When tetragonal Zn₄Cu₄Hf (I4/mmm) is calculated with PET-MAD-S 1.6 (machine-learned potential) (remark: doubtful: it relaxed to a cell whose proportions differ from the given one's by over 8%), the enthalpy of formation is -0.08 eV per atom.
When a sheet of triclinic Re₂SSeTe₂ (P1̄) (number of layers: 1) is calculated with optB88-vdW (remark: doubtful: it includes the strain energy of another functional's geometry), the enthalpy of formation is -0.15 eV per atom.